Calculated properties

At the r2SCAN+rVV10 level, CHF3 over fluorinated m-HfO2(001) (7.6 F_br per nm²) (molecular adsorbate, areal density 0.95 nm⁻²) (remark: one of several forms of this termination; the surface is metastable, as it has a lower form) shows a shortest bond from adsorbate F to surface Hf of 2.39 Å, a maximum adsorption-induced C–F bond length change of 0.069 Å and a maximum adsorption-induced C–H bond length change of -0.004 Å.